Calculated properties

Within PBEsol, trigonal LaAl2C2 (P-3m1, trigonal) is found to have a DOS near EF (about ±0.2 eV) of 0.248 states/eV per atom, a shear modulus (VRH average) of 116.9 GPa, a VRH-averaged elastic modulus E of 275.8 GPa, an elastic stiffness coefficient c11 of 279.7 GPa, an elastic stiffness coefficient c12 of 59.74 GPa and an elastic stiffness coefficient c13 of 82.56 GPa. the fluorite-type PtSn2(1 1 0) surface (11.4 Å film) was studied in HSE12s+SOC, where its DOS near EF (about ±0.2 eV) equals 0.351 states/eV per atom. Within r2SCAN, the trigonal RuRh2(11-20) surface (P-3m1, trigonal) (4.0 Å film) is found to have a DOS near EF (about ±0.2 eV) of 1.488 states/eV per atom. A film, in (100) orientation, of Ir3Co (about 8 Å thick, with Ni for the outermost Co) was studied in r2SCAN, where its DOS near EF (about ±0.2 eV) equals 1.116 states/eV per atom, its spin polarization ratio near the Fermi energy equals -20.85 % and its largest local magnetic moment (spin contribution) equals 2.056 μB.